Simulation summary

Formula; System; Theory; Remark; Result
amorphous InGaZnO4 of low density (4.75 g/cm³); "O atom (bonded to 3 In; 3.18 Å from the defect) at an O vacancy (charge 0; the missing O was bonded to 2 In, 1 Ga and 1 Zn; nearest metals Zn at 1.8 Å, Ga at 1.9 Å, In at 2.6 Å, In at 2.6 Å and Ga at 3.3 Å)"; HSE06 on r²SCAN geometries; "such values missed their lab check; a learned potential made the glass"; NQCC C_Q for ¹⁷O 5.35 MHz
alpha-cristobalite SiO2(101) with 4.9 surface hydroxyls per nm² present as single silanols; "reaction BuSH → SBu* + H* (by S-H scission, opening one of the surface's Si-O bonds; BuSH = butanethiol), supercell area of 1.63 nm²"; r²SCAN+rVV10; this method missed its lab check on barriers; "Ea from the adsorbed state 1.86 eV; saddle-point energy relative to the isolated reactants 1.16 eV"